First-principles data

N6 W1 Zr3 (Cmc2$_1$), electrons by r2SCAN+SOC -> thermoelectric power at 900 K and a carrier density of 1e+18 cm⁻³ -727 uV/K, thermoelectric power at 900 K and a carrier density of 1e+19 cm⁻³ -529 uV/K, thermoelectric power at 900 K and a carrier density of 1e+20 cm⁻³ -333 uV/K, thermoelectric power at 900 K and a carrier density of 1e+21 cm⁻³ -152 uV/K
As2 Ca1 Mg1 Sr1 (Cmc2$_1$), for T = 600 K by r2SCAN+rVV10 -> frequency ω at which the normalized cumulative κ$_L$ of 100 nm grains reaches 50% 58 cm^-1, frequency ω at which the normalized cumulative κ$_L$ of 100 nm grains reaches 90% 132 cm^-1
O4 Pb1 U1 (Pbcm), for T = 300 K by r2SCAN -> median mean free path of heat-carrying phonons 1.9 nm, median v$_g$ (heat carriers) 1.7 km/s, median relaxation time of heat-carrying phonons 1.3 ps
Ca2 I1 N1 (P6$_3$/mmc) by r2SCAN -> √⟨u²⟩ per Cartesian component for Ca at 0 K 0.050 Å, √⟨u²⟩ per Cartesian component for N at 0 K 0.064 Å, √⟨u²⟩ per Cartesian component for I at 0 K 0.040 Å